First-principles data

At the derived from the RPA on the volume (on r2SCAN's orbitals) level, Hf1 Sc1 Si2 (space group P2<sub>1</sub>/m, #11) shows a density calculated in the random-phase approximation of 6.71 g/cm³.
According to derived from the RPA on the volume (on r2SCAN's orbitals), Cs2GeSe3 (space group C2/m) has a density calculated in the random-phase approximation of 4.30 g/cm³. In the lab, Cs2GeSe3 (monoclinic) shows a density of 4.248 g/cm³ (X-ray density).
At the derived from the RPA on the volume (on r2SCAN's orbitals) level, Co1 Ti1 Zr1 (space group Imma, #74) shows a density calculated in the random-phase approximation of 6.72 g/cm³.
At the derived from the RPA on the volume (on r2SCAN's orbitals) level, TiNbC2 (space group R-3m) shows a density calculated in the random-phase approximation of 6.43 g/cm³.
At the derived from the RPA on the volume (on r2SCAN's orbitals) level, Cd1 Li1 Rb1 Te2 (space group I-4m2, #119) shows a density calculated in the random-phase approximation of 4.848 g/cm³.
At the derived from the RPA on the volume (on r2SCAN's orbitals) level, Rh (space group Fm-3m) shows a density calculated in the random-phase approximation of 12.37 g/cm³. Experimentally, it has a density of 12.41 g/cm³ (ccp, 293 K).
According to derived from the RPA on the volume (on r2SCAN's orbitals), Bi1 Rb1 S2 (space group R-3m, #166) has a density calculated in the random-phase approximation of 5.30 g/cm³.
According to derived from the RPA on the volume (on r2SCAN's orbitals), B1 F1 H2 Mg3 O5 (space group Pm, #6) has a density calculated in the random-phase approximation of 2.845 g/cm³.
According to derived from the RPA on the volume (on r2SCAN's orbitals), Cu2 Ga1 Sr1 (space group R-3m, #166) has a density calculated in the random-phase approximation of 5.73 g/cm³.
At the derived from the RPA on the volume (on r2SCAN's orbitals) level, Cu1 Hf3 Si3 (space group C2/m, #12) shows a density calculated in the random-phase approximation of 10.09 g/cm³.
According to derived from the RPA on the volume (on r2SCAN's orbitals), Ca1 Te4 Y2 (space group P2/m, #10) has a density calculated in the random-phase approximation of 5.08 g/cm³.
According to derived from the RPA on the volume (on r2SCAN's orbitals), 2H-MoTe<sub>2</sub> has a density calculated in the random-phase approximation of 7.57 g/cm³. When it is measured, the density is 7.7 g/cm³.
At the derived from the RPA on the volume (on r2SCAN's orbitals) level, Cu1 Rb1 Te1 (space group P4/nmm, #129) shows a density calculated in the random-phase approximation of 5.333 g/cm³.
At the derived from the RPA on the volume (on r2SCAN's orbitals) level, Ba2 Si1 Te4 (space group P2<sub>1</sub>/m, #11) shows a density calculated in the random-phase approximation of 5.20 g/cm³. In the lab, Ba2 Si1 Te4 (P21/m) shows a density of 5.2 g/cm³ (monoclinic, calculated from lattice parameters, X-ray).
At the derived from the RPA on the volume (on r2SCAN's orbitals) level, Au1 In1 O2 (space group P6<sub>3</sub>/mmc, #194) shows a density calculated in the random-phase approximation of 9.687 g/cm³.
At the derived from the RPA on the volume (on r2SCAN's orbitals) level, Ni9 Sb1 Si2 (space group P4/mmm, #123) shows a density calculated in the random-phase approximation of 8.53 g/cm³.
At the derived from the RPA on the volume (on r2SCAN's orbitals) level, FeB-type TiSi (space group Pnma, #62) shows a density calculated in the random-phase approximation of 4.24 g/cm³. In the lab, it shows a density of 4.34 g/cm³ (FeB type).
According to derived from the RPA on the volume (on r2SCAN's orbitals), SrRh2H7 (space group Cmmm) has a density calculated in the random-phase approximation of 5.696 g/cm³.